We ran r2SCAN+rVV10 with HSE06 band edges on Cmcm CaSO4(010) on P42/mnm RuIn3(001) and found that its band offset VBM(CaSO4) − VBM(RuIn3) is -4.49 eV and its band offset CBM(CaSO4) − CBM(RuIn3) is 3.17 eV.